Simulation summary

Q: What does GGA-PBEsol give for Au3Li(111) [Pm-3m] (slab thickness = 6.9 Å)?
A: The work function φ is 4.74 eV.

Task: estimate the GGA-PBEsol result for a La-on-Ca substitution in CaPdF6 [R-3] (1 out of 4).
Answer: cell parameter along the c axis 14.79 Å and average of the 6 shortest interatomic distances from the doping site 2.318 Å

Q: What does rev-vdW-DF2 give for TiSnSSe3 [Pm]?
A: The theoretical E_gap is 0.00 eV.

Q: What does GGA-PBE give for a neutral vacancy on the Si sublattice (next to 3 Ge, 2 Si, 1 Ta and 4 W) in Ta2W3Ge5Si5 [Cm] (pure-element reservoirs, 45-atom supercell) (remark: doubtful: it includes the strain energy of another functional's geometry)?
A: The formation energy is 2.01 eV.

Task: estimate the GGA-PBEsol result for F substituting for O in RhO2 [P42/mnm] (12.5% F) (remark: doubtful: the average over energy may be far from the value at the Fermi level itself, and can even change the other way).
Answer: density of states within about 0.4 eV of the Fermi energy 0.554 states/eV per atom

Task: estimate the rVV10 result for a two-dimensional (2D) nanosheet of InGaS2 [P63mc] (layer count 2) (remark: doubtful).
Answer: electron affinity χ 5.31 eV

Task: estimate the MACE-MPA-0+D3(BJ) (machine-learned potential) result for a neutral Se-on-S antisite (site 9 of 9) in Hf5S9Se [P3m1] (pure-element reservoirs, 45-atom supercell).
Answer: formation energy 0.45 eV

Task: estimate the GGA-PBE result for the (010) surface of Ta2NbC3 [Immm] (9.0 Å film).
Answer: work function φ 3.52 eV

Task: estimate the GGA-PBE result for TiMo(010) [Cmmm] (slab thickness = 11.7 Å).
Answer: work function φ 4.56 eV

Task: estimate the GGA-PBE result for Y2ScAlN4 [R-3m].
Answer: C13 85.38 GPa, C33 379.6 GPa and C44 108.4 GPa

Q: What does LDA give for a neutral vacancy on the Al sublattice (next to 4 As) in InAlSbAs [P3m1] (pure-element reservoirs, 36-atom supercell) (remark: doubtful: it includes the strain energy of another functional's geometry)?
A: The formation energy is 3.45 eV.

Q: What does GGA-PBEsol give for Ta2W(100) [Fmmm] (slab thickness = 9.7 Å)?
A: The work function φ is 4.04 eV.

Task: estimate the GGA-PBEsol result for BaZrGe2(100) [Pmn21] (slab thickness = 7.8 Å) (remark: doubtful: it includes the strain energy of another functional's geometry).
Answer: surface energy 0.73 J/m²

Task: estimate the GGA-PBEsol result for Ag2Bi2SeS3 [R-3m] (remark: doubtful: the cell and its end members may not have kept one structure).
Answer: excess enthalpy over a mechanical mixture of R-3m AgBiSe2 and R-3m AgBiS2 8.406 meV/atom

Task: estimate the GGA-PBEsol result for a Ru-on-Ta substitution in TaNbO5 [Pm] (1 in every 4, with +2.4% equibiaxial strain parallel to (001) in the ordered crystal's frame) (remark: doubtful).
Answer: net magnetic moment of the simulation cell (spin only) 0.111 Bohr magnetons and highest spin moment of any atom 0.045 Bohr magnetons

Task: estimate the r²SCAN result for A-type Y2O3(0001) (slab thickness = 5.9 Å).
Answer: electron affinity χ 2.20 eV
Experimentally, Y2O3 (Ia-3) has an electron affinity of 1.84 eV.

Q: What does GGA-PBE give for BaPbTi2O6 [I4mm]?
A: The cell length a is 5.503 Å and the cell parameter along the c axis is 9.284 Å.

Task: estimate the GGA-PBE result for PtNiGeSi(010) [Pmc21] (slab thickness = 17.7 Å).
Answer: work function φ 4.78 eV

Task: estimate the GGA-PBE result for a two-dimensional (2D) nanosheet of Nb2PdS6.
Answer: work function φ 5.70 eV

Q: What does GGA-PBE give for rosiaite-type SrSb2O6(11-20) (slab thickness = 10.7 Å)?
A: The surface energy is 1.08 J/m².

Q: What does GGA-PBE give for Ge2Sn3SiN8 [Cm]?
A: The electron band mass is 0.13 m0.

Q: What does PBEsol+D3 give for a neutral H vacancy (site 1 of 2) in Mg3H4O5 [P-3m1] (48-atom cell, from the pure elements) (remark: doubtful: it includes the strain energy of another functional's geometry)?
A: The formation energy is 3.13 eV.

Q: What does PW91 give for a Sb-on-Si substitution in SrAlSi [P-6m2] (1 out of 8)?
A: The density of states within about 0.4 eV of the Fermi energy is 0.427 states/eV per atom.

Q: What does GGA-PBE give for a neutral vacancy on the Sc sublattice (site 2 of 2) in Sc3AlN4 [C2/m] (32 atoms per supercell) (remark: doubtful)?
A: The net magnetic moment of the simulation cell (spin only) is 0.197 Bohr magnetons and the highest spin moment of any atom is 0.087 Bohr magnetons.

Q: What does r2SCAN+rVV10 give for a Mn-on-Si substitution in zinc-blende SiGe (1 out of 16)?
A: The theoretical energy separation between the highest filled and lowest empty states is 0.000 eV.

Task: estimate the vdW-DF-cx result for the (100) surface of VCoB2 [I-4m2] (7.4 Å film).
Answer: density of states within about 0.2 eV of the Fermi energy 0.716 states/eV per atom

Q: What does GGA-PBE give for beta-Co(110) (slab thickness = 8.6 Å)?
A: The magnetization M is 1.70 Bohr magnetons per atom.

Q: What does GGA-PBEsol give for YAlO3 [R-3]?
A: The K_0 is 179 GPa.
When YAlO3 (GdFeO3-type perovskite, Pnma) is measured, the bulk modulus is 192 GPa (isothermal, from high-pressure compression).

Q: What does PBE+D3(BJ) give for a two-dimensional (2D) nanosheet of TiSn2S6 [C2/m] (layer count 2)?
A: The electron affinity χ is 5.87 eV.

Q: What does PET-OMAD-S (machine-learned potential) give for Tl2ZnCl4 [P21]?
A: The ΔH_f is -1.08 eV atom⁻¹.

Q: What does GGA-PBE give for Mn [Fm-3m] (remark: doubtful)?
A: The cell length a is 3.502 Å.

Task: estimate the PBE+D3(BJ) result for a neutral In vacancy (next to 4 As) in In2Ga4As5Sb [P3m1] (36-atom cell, from the pure elements) (remark: doubtful: it includes the strain energy of another functional's geometry).
Answer: formation energy 2.10 eV